DFT results

Calculations on the reaction O-H* + Ru(EtCp)2 → O-Ru(EtCp)* + EtCpH (Ru(EtCp)2 = bis(ethylcyclopentadienyl)ruthenium) at a full inhibitor layer of butylphosphonic acid (bound by BuPO3H2 + OH* → PC4H10O3* + H2O; 5.4 per nm²), less one molecule per cell, on amorphous Al2O3 surface bearing 7.2 OH groups per nm² (1.11 nm² cell, gas at 10 Pa) with transition-state theory on HSE06-D3(BJ)//r2SCAN+rVV10 (remark: not checked against measurements; a structure isn't fully relaxed; from a constrained structure, not a true saddle; one patch of a glass that a learned potential made; the reference layer relaxed to a lower form; the slab has a lower form; with estimated vibrations) yield a log10(k/s⁻¹) from the adsorbed state at 250 °C of -50.4.
Calculations on one Ar atom in Nb2O5 glass (at one cell's bottleneck, in a ring of 5 Nb and 5 O atoms, centred 1.91 Å from the nearest atom of the undisturbed glass, closest contact Ar to O 2.48 Å) with transition-state theory on r2SCAN+rVV10 (remark: not checked against measurements; a learned potential made the glass; bonds of the glass change; uncertain by an order of magnitude or more; a real film may be far more permeable) yield a log_10 of the 25 °C dilute-gas permeability through that cell, expressed in mol s⁻¹ m⁻¹ Pa⁻¹ of -62.5, a log_10 of the 200 °C dilute-gas permeability through that cell, expressed in mol s⁻¹ m⁻¹ Pa⁻¹ of -44.7 and a log_10 of the 400 °C dilute-gas permeability through that cell, expressed in mol s⁻¹ m⁻¹ Pa⁻¹ of -35.7.
Calculations on antipolar orthorhombic (Pbca) HfO2 with Co on 6.25% of the cation sites and compensating vacancies on 3.12% of the O sites (stress-free, one quasi-random Hf30Co2O62 cell) with HSE06 on r2SCAN+rVV10 geometries (remark: not checked against measurements) yield an energy relative to the polar orthorhombic Pca2_1 phase of -10.3 meV per formula unit.
Calculations on AlCl2(NSi2H6) → AlCl2 + NSi2H6 (gas phase) with ωB97M-V//ωB97X-D3(BJ) (remark: not checked against measurements) yield a D_0 of 4.85 eV.
Calculations on gaseous ZnH(OMe) (name: hydrido(methoxo)zinc) with ωB97M-V//ωB97X-D3(BJ) (remark: not checked against measurements; the ion is at best metastable) yield an electron affinity E(optimized neutral) − E(optimized anion) of -0.10 eV and a VDE (anion) of 0.77 eV.
Calculations on InCl5(H2O)²⁻ (aq) (octahedral, singlet) with B3LYP-D4/C-PCM with 12 explicit outer waters yield an average first-shell In–Cl distance of 2.560 Å, a mean In–O(water) bond distance of 2.318 Å, a total number of HBs donated to the outer solvating waters of 2 and a number of solute–outer water hydrogen bonds with the solute as acceptor of 9.
Calculations on the etch step *Ga + *AsH2 + HCl(g) → *Ga-Cl + AsH3(g) (HCl turning AsH2 into AsH3; once the site has reacted with 1 HCl) on GaAs(110), with one OH on each top Ga and one H on each top As (1.35 nm² cell) with r2SCAN+rVV10 (remark: not checked against measurements; other bonds change too; the surface is metastable, as it has a lower form) yield an adsorption energy before reaction (negative if bound) of -0.56 eV and an energy of reaction at the most favorable site found, from isolated reactants to desorbed products of -0.38 eV.
With r2SCAN+rVV10, we obtain for the band of the symmetric C-H stretch of CH3 bonded to N (2 modes per cell) at the reacting site after the step O-H* + SiMe2(NMe2)2 → O-SiMe2(NMe2)* + HNMe2 on OH-covered monoclinic HfO2(-111) (2.3 terminal OH nm⁻², 2.3 bridging OH nm⁻²) (1.3 nm² cell) (remark: such values missed their lab check in r2SCAN+rVV10; the product may have lower forms) an ω_harm (lowest mode of the band) of 2982 cm⁻¹, a highest harmonic normal-mode frequency within the band of 3000 cm⁻¹, a harmonic vibrational frequency for an electric field normal to the surface of 2990 cm⁻¹ and a harmonic vibrational frequency (E ∥ surface) of 2998 cm⁻¹.
With DFT-LDA, we obtain for Y:ZrO2 (polar Pca2_1, 12.5% cation substitution, adjacent cation planes ⊥ a filled in sequence, compensating vacancies on 3.12% of O sites) (stress-free, Zr28Y4O62 cell, single domain, axis 1 the long one and 3 along the polarization as counted from fluorite) (remark: not checked against measurements; the polar phase is strongly distorted) an elastic constant C44 of 71 GPa, an elastic constant C55 of 68 GPa and an elastic constant C66 of 90 GPa.
Calculations on the gas-phase dissociation tmeda → CH3NCH2CH2N(CH3)2 + CH3 (parent molecule: tetramethylethylenediamine) with PBE0-D3(BJ)//ωB97X-D3(BJ) (remark: not checked against measurements) yield a D_0 of 3.12 eV.
Calculations on an O atom (bonded to 1 In and 3 Zn; 3.00 Å from the defect) at interstitial H (charge -1; as H on metal; nearest metals In at 1.8 Å, Zn at 1.8 Å, In at 3.0 Å, Zn at 3.1 Å and Zn at 3.2 Å) in amorphous In-Ga-Zn oxide (In:Ga:Zn = 2:1:2) with r2SCAN meta-GGA (remark: not checked against measurements; a learned potential made the glass; usually not the lowest form at this charge; without the cell's charged background, about 0.2 eV higher per unit of positive charge; with the core hole its sign may differ) yield an initial-state O 1s core-level shift (CLS) from the mean O binding energy in the defect-free film of -0.41 eV and an initial-state oxygen 1s core-electron binding energy minus that of the same atom without the defect of -0.21 eV.
With rev-vdW-DF2, we obtain for the band of the symmetric stretch of H bonded to B and Si (mixed with the antisymmetric stretch of H bonded to B and Si; one mode per cell) at the reacting site after the step B2H6(g) → BH3* + BH3(g) (at the two atoms of one dimer (bare Si and bare Ge)) on (2×1) Si(001) with H termination everywhere else (2.4 nm² cell) (remark: the product may have lower forms) a harmonic vibrational frequency of 1632 cm⁻¹.
Calculations on the etch step (*O)2(*S)SiF + HF(g) + H2O(g) → (*O)(*S)SiF2 + *OH + H2O(g) (HF breaking the Si-O back bond, with H2O as the proton's relay; S in place of one of the site's O neighbours) on α-cristobalite SiO2(101) with 4.9 single silanols per nm² (1.63 nm² cell) with transition-state theory on RPBE//r2SCAN+rVV10 (remark: r2SCAN+rVV10 missed its lab check on barriers; the products lie above the transition state) yield a log10 k (k in s⁻¹) at 25 °C, starting from the adsorbed state of -14.0, a log10 k (k in s⁻¹) at 250 °C, starting from the adsorbed state of -3.1 and a log10 k (k in s⁻¹) at 600 °C, starting from the adsorbed state of 2.7.
With LAK on r2SCAN geometries, we obtain for an O atom (bonded to 2 In and 1 Zn; 2.61 Å from the defect) at an O vacancy holding one H (charge -1; as H on metal; the missing O was bonded to 1 In, 1 Ga and 2 Zn; nearest metals Ga at 2.0 Å, In at 2.1 Å, Zn at 2.3 Å, Zn at 2.4 Å and In at 3.6 Å) in amorphous InGaZnO4 (remark: such values missed their lab check; a learned potential made the glass; it may ionize in a larger cell; metals trap two of the electrons, and in HSE06 such forms are almost never as stable as charge +1) a ¹⁷O quadrupole coupling C_Q (eQV_zz/h) of 4.44 MHz.
With rev-vdW-DF2, we obtain for the reaction Ru(dmbd)(CO)2* → Ru(dmbd)(CO)* + CO* on Ru(10-15) (dmbd: 2,3-dimethylbutadiene) (remark: the barrier may be far too high, as the path may not begin at the reactant's lowest pose; the path may not begin at the reactant's pose) a Ru-C separation at the saddle point for the dissociating bond of 2.39 Å, a rigid-slab imaginary frequency at the first-order saddle point, given as a positive number of 213 cm⁻¹, a net QTAIM charge on the adsorbate in the transition state of -0.87 e and a ZPVE correction to the forward barrier height of 0.02 eV.
With r2SCAN meta-GGA, we obtain for CsCl-type PdSc (r2SCAN structure) a ⟨v_F⟩ of 7.34 ×10⁵ m/s.